Crystal & Space group & Method & Remark & Enthalpy of formation [eV/atom] \\
\hline
ordered Zr0.2Ti0.8N & R-3m & r2SCAN+SOC & doubtful: it includes the strain energy of another functional's geometry & -1.9 \\
C15 HfW2 & - & GGA-PBEsol & - & -0.2 \\